{"formula": "RuNi4Al5(100)", "sg": "C2/m", "case": "5.9 Å film", "xc": "HSE06", "remark": "doubtful: it includes the strain energy of another functional's geometry", "E_surf [J/m2]": 2.00}